Calculated properties

Within r2SCAN+rVV10, the etch step (*Si)2(*SiH)SiF + HF(g) + H2O(g) → (*Si)2SiF2 + *SiH2 + H2O(g) (HF breaking the Si-Si dimer bond, with H2O as the proton's relay; biaxially strained by +2%) on H/Si(100)-(2×1) with H-Si-Si-H dimers (simulation cell of 1.23 nm²) is found to have a final-state length of the newly formed Si–F bond of 1.60 Å and a final-state length of the newly formed Si–H bond of 1.48 Å.

Br loss from SiBrI$_{2}$* to give SiI$_{2}$* and Br* on Si-terminated C49-TiSi$_{2}$(021) (a axis shortest, b axis longest) was studied in r2SCAN+rVV10//rev-vdW-DF2 (remark: not checked against measurements; the surface itself rearranges; an adsorbate has partly split), where its reaction energy for separately adsorbed reactants and products equals -0.58 eV.